Calculated properties

InBiO4 (space group P2/c), +1.5% biaxial strain in the (001) plane / GGA-PBEsol / energy relative to the unstrained cell: 3.884 meV/atom / mean in-plane stress, positive in tension: 3.091 GPa
Co5Ru (space group Cmmm) / PBEsol+SOC / net magnetic moment: 1.40 μB per atom
Au4Ag4SeS3 (space group Cm) / LDA / computed band gap: 0.87 eV
ZrV3C4 (space group Pmmm) / GGA-PBEsol / formation energy: -0.50 eV per atom